Calculated properties

Crystal & Symmetry & Case & Functional & Remark & Result \\
\hline
OsPt₄ & R3̄m, rhombohedral & neutral vacant osmium site (Vac_Os), supercell of 35 atoms, under platinum-rich conditions & MACE-MPA-0 (machine-learned potential) & - & energy of formation 1.13 eV \\
HfZrNbTe₆ & - & iodine substitutional on tellurium (I_Te) (next to 1 Hf and 2 Zr) in a sheet, on 1 of 18 sublattice sites & DFT-r2SCAN & doubtful & mean density of states in a window of roughly ±0.4 eV centred on E_F 0.468 states/eV per atom \\